crystal & system & method & remark & initial-state indium 1s core-electron binding energy minus its mean value in the film without defects [eV] & initial-state indium 1s core-electron binding energy minus that of the same atom without the defect [eV] \\
\hline
a-InGaZnO$_{4}$ obtained at a quenching rate of 3 K ps⁻¹ & In atom (bonded to 5 O; 2.72 Å from the defect) at an O vacancy (charge +2; the missing O was bonded to 1 In, 1 Ga and 1 Zn; nearest metals Zn at 2.2 Å, Ga at 2.5 Å, In at 2.7 Å, Ga at 3.2 Å and In at 3.4 Å) & DFT (r2SCAN) & not checked against measurements; a learned potential made the glass; without the cell's charged background, about 0.2 eV higher per unit of positive charge; with the core hole its sign may differ & 0.34 & 0.39 \\